Computed values

compound, case, functional, average length of the Se–host bonds in the ninth atomic layer [Å]
"clean Ge(001)-2×1, strained by −3.0% in its plane", "neutral Se atom on Ge's site, 1.20 nm² cell", r2SCAN+rVV10, 2.58